Simulation summary

DFT-r2SCAN gives YCu4Si3 [P4/mmm] a spectral reflectance R(λ) at 450 nm of 38 %, a spectral reflectance R(λ) at 550 nm of 40 %, a spectral reflectance R(λ) at 633 nm of 50 % and a spectral reflectance R(λ) at 650 nm of 52 %.

DFT-r2SCAN predicts that Li3AlAs2 (lithium aluminum arsenide) [#72] has a magnitude of the As quadrupole coupling constant of 55.9 MHz and a highest zero-field quadrupole resonance frequency of the As nuclei of 28.0 MHz.

r²SCAN+rVV10 gives C7H9Br4NTi [Aea2] an elastic stiffness constant C11 of 15.1 GPa, an elastic stiffness constant C12 of 7.4 GPa, an elastic stiffness constant C13 of 5.5 GPa, an elastic stiffness constant C22 of 19.2 GPa, an elastic stiffness constant C23 of 6.1 GPa and an elastic stiffness constant C33 of 21.8 GPa.

DFT-r2SCAN predicts that Sc2MgNbC (scandium magnesium niobium carbide) [#123] has an electric field gradient (EFG) Vzz at scandium nuclei of -8.22 ×10²¹ V/m², a Sc-site field-gradient asymmetry parameter of 0.40, a magnitude of the Sc quadrupole coupling constant of 43.7 MHz, a highest zero-field quadrupole resonance frequency of the Sc nuclei of 9.21 MHz, an electric field gradient (EFG) Vzz at magnesium nuclei of -0.09 ×10²¹ V/m² and a Mg-site field-gradient asymmetry parameter of 0.00.

r²SCAN+U gives NiTa2O6 (nickel tantalum oxide) [#150] a m* of holes parallel to the (001) plane of 2.2 mₑ and a hole effective mass along [001] of 1.8 mₑ.

DFT-r2SCAN gives Y3HfAl8 [R3m] a real part of the dielectric function at 633 nm of 5.3 and an imaginary part of the dielectric function at 633 nm of 37.

DFT-r2SCAN gives the Cu-Al compound Cu2Al [#164] a DOS(EF) of 0.23 per eV per atom.

r²SCAN+rVV10 predicts that SrSb3Se6 [#11] has a bulk modulus B0 of 33 GPa.